## ruthenium impurity in the Σ = 5 (001) twist grain boundary of bcc molybdenum, solute coverage of 1.01 nm⁻²
DFT (PBEsol) results
remark: the same calculation in r2SCAN missed its lab check
segregation energy from its most stable site in bulk Mo (negative if bound) (most stable site): -1.09 eV